Simulation summary

(10-10) 180° domain wall in wurtzite Al0.574Mg0.213Zr0.213N, the zigzag inversion boundary IDB*, one random arrangement of 216 sites by r²SCAN on r²SCAN+rVV10 geometries (remark: not checked against measurements; the path didn't fully converge) -> mean ΔEDW,mig (flat wall, single step) 229 mJ/m²
(100) 180° domain wall in tetragonal Pb0.667Sr0.333TiO3, one random arrangement of 180 sites by r²SCAN+rVV10 (remark: not checked against measurements; its three steps pass no Sr) -> mean ΔEDW,mig (flat wall, single step) 26 mJ/m²
(11-20) 180° domain wall in wurtzite Al0.750Y0.250N, the armchair inversion boundary, one random arrangement of 240 sites by r²SCAN on r²SCAN+rVV10 geometries (remark: not checked against measurements; the path didn't fully converge) -> mean ΔEDW,mig (flat wall, single step) 179 mJ/m²
(10-10) 180° domain wall in wurtzite Al0.574Zn0.213Ti0.213N, the zigzag inversion boundary IDB*, one random arrangement of 216 sites by r²SCAN on r²SCAN+rVV10 geometries (remark: not checked against measurements; the path didn't fully converge) -> mean ΔEDW,mig (flat wall, single step) 327 mJ/m²
the 180° domain wall on (10-10) in wurtzite Al0.417In0.583N, the zigzag inversion boundary IDB*, one random arrangement of 216 sites by r²SCAN+rVV10 (remark: not checked against measurements; the path didn't fully converge) -> mean ΔEDW,mig (flat wall, single step) 512 mJ/m²
the 180° domain wall on (10-10) in wurtzite Al0.833Mg0.083Zr0.083N, the zigzag inversion boundary IDB*, one random arrangement of 216 sites by HSE06 on r²SCAN+rVV10 geometries (remark: not checked against measurements; the path didn't fully converge) -> mean ΔEDW,mig (flat wall, single step) 344 mJ/m²
(100) 180° domain wall in tetragonal PbTi0.583Zr0.417O3, one random arrangement of 180 sites by r²SCAN+rVV10 (remark: not checked against measurements; the path didn't fully converge) -> mean ΔEDW,mig (flat wall, single step) 43 mJ/m²
(100) 180° domain wall in tetragonal PbTi0.750Zr0.250O3, one random arrangement of 180 sites by HSE06 on r²SCAN+rVV10 geometries (remark: not checked against measurements; may not be converged with the cell's length) -> mean ΔEDW,mig (flat wall, single step) 73 mJ/m²
(10-10) 180° domain wall in wurtzite Al0.583In0.417N, the zigzag inversion boundary IDB*, one random arrangement of 216 sites by r²SCAN on r²SCAN+rVV10 geometries (remark: not checked against measurements; the path didn't fully converge) -> mean ΔEDW,mig (flat wall, single step) 523 mJ/m²
the 180° domain wall on (100) in tetragonal PbTi0.833Hf0.167O3, one random arrangement of 180 sites by LDA on r²SCAN+rVV10 geometries (remark: not checked against measurements; may not be converged with the cell's length) -> mean ΔEDW,mig (flat wall, single step) 69 mJ/m²
(100) 180° domain wall in tetragonal Pb0.833Sr0.167TiO3, one random arrangement of 180 sites by LDA on r²SCAN+rVV10 geometries (remark: not checked against measurements; may not be converged with the cell's length) -> mean ΔEDW,mig (flat wall, single step) 68 mJ/m²
180° (010) wall between ferroelectric domains of Pca21 orthorhombic Hf0.917La0.042Ta0.042O2, with the tetragonal pattern kept and the polar layers in register, one random arrangement of 216 sites by LDA on r²SCAN+rVV10 geometries (remark: not checked against measurements) -> mean barrier for the wall to move one step, held flat (with oxygen staying in its cation tetrahedron) 89 mJ/m²
the 180° domain wall on (10-10) in wurtzite Al0.833Mg0.083Hf0.083N, the zigzag inversion boundary IDB*, one random arrangement of 216 sites by r²SCAN+rVV10 (remark: not checked against measurements; the path didn't fully converge) -> mean ΔEDW,mig (flat wall, single step) 359 mJ/m²
(11-20) 180° domain wall in wurtzite Al0.667Yb0.333N, the armchair inversion boundary, one random arrangement of 240 sites by r²SCAN+rVV10 (remark: not checked against measurements; the path didn't fully converge) -> mean ΔEDW,mig (flat wall, single step) 166 mJ/m²